Computed values

Compound & Space group & Case & Theory & DOS within ~0.2 eV of E$_F$ [states/eV per atom] \\
\hline
Zr$_2$Ti$_2$C$_3$(001) surface & C2/m & 10.5 Å film & PBEsol & 0.683 \\